DFT results

The (112) facet of PaSc3Os4 intermetallic (P4/mmm, #123) was studied in r2SCAN, where its electron work function equals 4.03 eV.

Within r²SCAN+rVV10, the (10-1) surface of GeTeSe (P21/m) is found to have an electron work function of 4.65 eV.

The (0001) facet of bismuth telluride (Bi10Te3) (R-3m, #166) was studied in r²SCAN+D4, where its electron work function equals 4.05 eV.

Within r2SCAN, the (110) surface of AuCu3-type YTl3 (Pm-3m) is found to have an electron work function of 3.80 eV.

Within r2SCAN, the (20-1) surface of SrCaCoN2 (C2/m) is found to have an electron work function of 2.39 eV.

Within r²SCAN+rVV10, the (100) surface of Ba2Sb (I4/mmm) is found to have an electron work function of 2.46 eV.

Within r2SCAN, the (120) surface of Zr4Ru (I4/m) is found to have an electron work function of 3.59 eV.

The (10-10) facet of lithium silver fluoride (LiAg6F12) (R-3, #148) was studied in r2SCAN, where its electron work function equals 6.81 eV.

Within r²SCAN+rVV10, the (211) surface of SrPt2Cd4 (P42/mnm) is found to have an electron work function of 3.91 eV.

Within r2SCAN, the (210) facet of titanium platinum silicide (TiPtSi) (Pnma, #62) is found to have an electron work function of 4.63 eV.

The (01-18) facet of calcium gadolinium telluride (Ca3GdTe4) (R-3m, #166) was studied in r2SCAN, where its electron work function equals 3.05 eV.

Within r2SCAN, the (001) facet of LiTiGa6 intermetallic (P4/mmm, #123) is found to have an electron work function of 3.87 eV.

The (30-1) facet of Ti5Ru intermetallic (C2/m, #12) was studied in r2SCAN, where its electron work function equals 3.48 eV.

Within LDA, the (001) facet of K3In4Bi4 intermetallic (I4/mmm, #139) is found to have an electron work function of 2.36 eV.

The (221) facet of magnesium zirconium nitride (MgZr3N) (Pm-3m, #221) was studied in r2SCAN, where its electron work function equals 3.68 eV.

Within PBEsol, the (10-14) facet of scandium nitride (Sc2N) (R-3m, #166) is found to have an electron work function of 2.80 eV.

Within r2SCAN, the (01-18) facet of hafnium zirconium nitride (Hf2ZrN2) (R-3m, #166) is found to have an electron work function of 2.76 eV.

Within r2SCAN, the (103) facet of Sc3PS2 (Immm, #71) is found to have an electron work function of 3.02 eV.

The (103) facet of Li4MgHg3 intermetallic (Immm, #71) was studied in r2SCAN, where its electron work function equals 3.35 eV.

The (001) surface of WFeB (Pnma) was studied in r2SCAN, where its electron work function equals 4.28 eV.

Within r²SCAN+rVV10, the (001) facet of hafnium molybdenum silicide (HfMoSi) (Pnma, #62) is found to have an electron work function of 4.39 eV.

Within r2SCAN, the (30-31) facet of scandium iron silicide (ScFe3Si2) (P6/mmm, #191) is found to have an electron work function of 3.99 eV.

Within r2SCAN, the (110) facet of Ca2Pd2In intermetallic (C2/c, #15) is found to have an electron work function of 2.56 eV.

The (10-11) facet of Ta2Ni3Ga intermetallic (P63/mmc, #194) was studied in r2SCAN, where its electron work function equals 4.05 eV.